Computed values

rev-vdW-DF2//r²SCAN+rVV10 predicts that a neutral B atom on Ga's site in GaN(0001)-(2×2):H with N adatoms (1.05 nm² cell) (remark: r2SCAN+rVV10 missed its lab check; includes a rearrangement of the surface; the dopant has lost some of that site's bonds) has a segregation energy from the fifth atomic layer to the top atomic layer (a site that bears an adatom) (negative if favourable) of 0.37 eV.
r²SCAN+rVV10 predicts that a neutral Ga atom on In's site in 2×2 In adatom structure of clean InN(0001) (1.30 nm² cell) (remark: this method missed its lab check) has a segregation energy from the fifth atomic layer to the top atomic layer (a site that bears an adatom) (negative if favourable) of 0.15 eV.
RPBE//r²SCAN+rVV10 gives a neutral Zn atom on Ga's site in H-covered GaN(0001)-2×2 with N adatoms (1.05 nm² cell) (remark: r2SCAN+rVV10 missed its lab check; includes a rearrangement of the surface; the polar slab has an unscreened field) a segregation energy from the fifth atomic layer to the top atomic layer (a site that bears an adatom) (negative if favourable) of -0.43 eV.
r²SCAN+rVV10 predicts that a neutral Mg atom on In's site in 2×2 In adatom structure of clean InN(0001) (1.30 nm² cell) (remark: this method missed its lab check; includes a rearrangement of the surface; the polar slab has an unscreened field) has a segregation energy from the fifth atomic layer to the top atomic layer (a site that bears an adatom) (negative if favourable) of -0.51 eV.
RPBE//r²SCAN+rVV10 gives a neutral Ge atom on Ga's site in 2×2 Ga adatom structure of clean GaN(0001) (1.05 nm² cell) (remark: r2SCAN+rVV10 missed its lab check; its electronic state is in doubt; the polar slab has an unscreened field) a segregation energy from the fifth atomic layer to the top atomic layer (a site that bears an adatom) (negative if favourable) of -1.07 eV.